HSE06 on r2SCAN geometries run on amorphous InGaZnO_x (In/Ga/Zn molar ratio 5/1/6), H atom (neighbours In at 1.81 Å (which has 4 O), In at 2.08 Å (5 O), In at 2.21 Å (3 O); nearest O at 2.47 and 2.63 Å) at an O vacancy holding one H (charge -1; as H on metal; the missing O was bonded to 3 In; nearest metals In at 1.9 Å, In at 2.2 Å, In at 2.4 Å, In at 2.5 Å and Ga at 3.6 Å) (remark: such values missed their lab check, which had only other elements; a learned potential made the glass; it may ionize in a larger cell; metals trap two of the electrons, and in HSE06 such forms are almost never as stable as charge +1; includes a lasting rearrangement of the glass) finished: ²H C_Q = 0.054 MHz, quadrupolar asymmetry = 0.49
HSE06 on r2SCAN geometries run on amorphous InGaZnO_x (In/Ga/Zn molar ratio 3/2/1), H atom (of a hydroxyl; nearest O at 1.008 and 1.65 Å; its O has Ga at 1.89 Å (which has 3 O), In at 2.13 Å (6 O)) at an O vacancy holding two H (charge +2; as one H on metal and a hydroxyl; the missing O was bonded to 2 In, 1 Ga and 1 Zn; nearest metals Ga at 1.9 Å, Zn at 2.4 Å, In at 2.7 Å, In at 3.0 Å and In at 3.7 Å) (remark: such values missed their lab check, which had only other elements; a learned potential made the glass) finished: ²H C_Q = 0.176 MHz, quadrupolar asymmetry = 0.10
r²SCAN run on amorphous InGaZnO4 (cooled at 3 K/ps), H atom (neighbours In at 1.73 Å (which has 4 O); nearest O at 2.50 and 2.82 Å) at an O vacancy holding two H (charge 0; as two H on metals; the missing O was bonded to 1 In, 1 Ga and 1 Zn; nearest metals Zn at 2.1 Å, In at 2.1 Å, Zn at 2.7 Å, Ga at 3.0 Å and Ga at 3.1 Å) (remark: such values missed their lab check, which had only other elements; a learned potential made the glass) finished: ²H C_Q = 0.059 MHz, quadrupolar asymmetry = 0.02
r²SCAN run on amorphous In-Zn-O with In:Zn = 1:3, H atom (neighbours Zn at 1.71 Å (which has 5 O), Zn at 1.72 Å (4 O); nearest O at 2.33 and 2.62 Å) at interstitial H (charge -1; as H on metal; nearest metals Zn at 1.7 Å, Zn at 1.7 Å, In at 2.6 Å, Zn at 2.8 Å and Zn at 3.0 Å) (remark: such values missed their lab check, which had only other elements; a learned potential made the glass; usually not the lowest form at this charge; includes a lasting rearrangement of the glass) finished: ²H C_Q = 0.063 MHz, quadrupolar asymmetry = 0.26
r²SCAN run on amorphous InGaZnO_x (In/Ga/Zn molar ratio 1/3/6), H atom (neighbours Ga at 1.57 Å (which has 3 O); nearest O at 2.65 and 2.81 Å; H at 1.70 Å) at an O vacancy holding two H (charge +2; as one H on metal and a hydroxyl; the missing O was bonded to 1 In, 1 Ga and 1 Zn; nearest metals Ga at 2.1 Å, Zn at 2.5 Å, In at 2.7 Å, Zn at 3.3 Å and Ga at 3.5 Å) (remark: such values missed their lab check, which had only other elements; a learned potential made the glass) finished: ²H C_Q = 0.069 MHz, quadrupolar asymmetry = 0.18
LAK on r2SCAN geometries run on amorphous In-Ga-O with In:Ga = 1:1, H atom (neighbours Ga at 1.60 Å (which has 3 O), In at 1.92 Å (5 O); nearest O at 2.37 and 2.51 Å) at interstitial H (charge -1; as H on metal; nearest metals Ga at 1.6 Å, In at 1.9 Å, Ga at 2.7 Å, In at 2.9 Å and Ga at 3.0 Å) (remark: such values missed their lab check, which had only other elements; a learned potential made the glass; usually not the lowest form at this charge) finished: ²H C_Q = 0.105 MHz, quadrupolar asymmetry = 0.04
HSE06 on r2SCAN geometries run on amorphous Ga-Zn oxide (Ga:Zn = 1:2), H atom (of a hydroxyl; nearest O at 1.033 and 1.43 Å; its O has Zn at 1.98 Å (which has 3 O), Zn at 2.05 Å (5 O), Ga at 2.26 Å (4 O)) at interstitial H (charge -1; as a hydroxyl; nearest metals Zn at 2.3 Å, Zn at 2.4 Å, Ga at 2.6 Å, Ga at 2.6 Å and Ga at 2.9 Å) (remark: such values missed their lab check, which had only other elements; a learned potential made the glass; metals trap two of the electrons, and in HSE06 such forms are almost never as stable as charge +1) finished: ²H C_Q = 0.130 MHz, quadrupolar asymmetry = 0.06
HSE06 on r2SCAN geometries run on amorphous In-Ga-Zn oxide (In:Ga:Zn = 3:1:2), H atom (neighbours In at 1.84 Å (which has 4 O), In at 2.04 Å (5 O); nearest O at 2.76 and 2.77 Å) at an O vacancy holding two H (charge +2; as one H on metal and a hydroxyl; the missing O was bonded to 2 In, 1 Ga and 1 Zn; nearest metals In at 2.0 Å, In at 2.2 Å, Ga at 2.2 Å, Zn at 2.9 Å and Ga at 3.4 Å) (remark: such values missed their lab check, which had only other elements; a learned potential made the glass) finished: ²H C_Q = 0.056 MHz, quadrupolar asymmetry = 0.18